{"formula": "LaBi2Te4I", "sg": "R3m", "xc": "HSE06 with spin-orbit coupling", "Rashba parameter at the conduction band minimum (HSE06) [eV Å]": 3.55, "overall weight of one spin axis in the CB-edge spin texture with the HSE06 hybrid functional [%]": 50, "direct–fundamental bandgap difference ΔEg in HSE06 with SOC [eV]": 0.00, "HSE06 overall share of valence-band-edge spins along a single axis [%]": 50, "valley splitting at the valence band maximum (HSE06) [meV]": 0.000}